| Formula | Case | Functional | Remark | Result |
|---|---|---|---|---|
| free-standing (01-11) film of 6 cation layers cut from hexagonal (P-3m1) La2O3 | indexed on a 3.9 × 3.9 × 6.1 Å cell, 2×1 cell, with 5 HF taken up on each face per 55 Å² cell | r2SCAN+rVV10 | not checked against measurements | in-plane surface stress τ in the direction of the 7.86 Å cell vector (positive in tension) 0.15 N/m; surface stress f⊥ (perpendicular to the 7.86 Å cell edge, positive for tension) -0.83 N/m; surface shear stress magnitude along the 7.86 Å cell vector 0.13 N/m |
| Ru(0001)-(1×1)-H with H in all fcc hollows | adsorbed atomic Br, coverage 0.99 per nm² | r2SCAN on r2SCAN+rVV10 geometries | a bond of the surface opens | work function of the adsorbate-covered surface 4.87 eV |
| corundum (aluminium oxide) | point defect P_O, net spin 0 μB at charge +1 and 1 μB at charge 0 | r2SCAN | a lower electronic state was found; such energies were too low in their lab check | photon energy of vertical emission on electron capture at charge +1, if radiative 1.29 eV; vertical photoionization energy for electron emission from charge state 0 6.11 eV; vertical PL energy, valence band hole captured by the defect at q = 0 1.04 eV; E_abs for hole photoemission to the valence band from q = +1 (vertical) 5.86 eV |
| the gas-phase reaction CoCp(CO) + B(OH)(OSiH3)2 → CoH(OB(OSiH3)2)Cp(CO) | second reactant: a molecular model of boron's hydroxyl; surface modeled: silica | ωB97X-D3(BJ) | - | ΔS_rxn at 298 K and 1 bar -203.4 J/(mol K); reaction zero-point energy change ΔE_ZPE 1.1 kJ mol⁻¹ |